Calculated properties

| Formula | Space group | System | Method | Result |
|---|---|---|---|---|
| cubic TiCo6Ni | Fm-3m, No. 225 | - | Meep, on r2SCAN | extinction ratio of the wire-grid polariser at a wavelength of 365 nm 31.9 dB; WGP transmittance at 365 nm 67 % |
| Cu2HgGeTe2Se2 | C2 | - | DFT (r2SCAN) | heat of formation -0.2 eV/atom |
| rhombohedral Pd3Se8 | R-3, No. 148 | - | DFT (r2SCAN) | median-to-maximum ratio of the plasma frequencies along the three principal axes 1; flat-surface solar absorptance 51 %; daylight transmittance at a film thickness of 10 nm 37 %; quasi-static Q_LSPR (−ε1/ε2) at 633 nm 0.00; R at 633 nm 43 %; reflectance difference between polarizations at 633 nm 17 points |
| trigonal discandium carbide (Sc2C) | P-3m1, No. 164 | - | Meep, on r2SCAN+D4 | extinction ratio of the wire-grid polariser at a wavelength of 248 nm 24.0 dB; WGP transmittance at 248 nm 44 % |
| tetragonal BaAg2O2 | I4_1/amd, No. 141 | - | DFT (r2SCAN) | rigidity modulus 21 GPa; Young's modulus 57 GPa |
| Co5Ni | P-62m | - | DFT (r2SCAN) | volume 11 A^3/atom |
| triclinic GaSe2 | P-1, No. 2 | - | r2SCAN+D4 | volume 26 A^3/atom |
| BaHgIn | Imm2 | - | r2SCAN+rVV10 | volume 31 A^3/atom |
| hexagonal Zr5CoSb3 | P6_3/mcm, No. 193 | - | DFT (r2SCAN) | heat of formation -0.7 eV/atom |
| monoclinic Sc3In2Te6 | C2/m, No. 12 | - | r2SCAN+rVV10 | crystal density 5.52 g/cc; energy relative to the most stable decomposition products 41 meV atom⁻¹; cohesion energy 4.04 eV/atom; D(EF) 0.29 per eV per atom |
| orthorhombic Ba5Bi2O2 | Ima2, No. 46 | (510) facet | r2SCAN+rVV10 | γ_surf 0.6 J/m2 |
| orthorhombic Mn2CoAl2B2 | Cmmm, No. 65 | (131) facet | DFT (r2SCAN) | γ_surf 2.3 J/m2 |
| monoclinic Ga4V2O9 | C2/c, No. 15 | - | r2SCAN+U | compression modulus 229 GPa |
| orthorhombic Fe3Ir5 | Cmmm, No. 65 | (221) facet | DFT (r2SCAN) | γ_surf 2.3 J/m2 |
| chalcopyrite MgSnAs2 | I-42d | - | an optimally tuned hybrid with spin-orbit coupling | computed VBM–CBM gap 1.3 eV |
| orthorhombic Hf4CoN2 | Cmcm, No. 63 | - | DFT (r2SCAN) | compression modulus 202 GPa |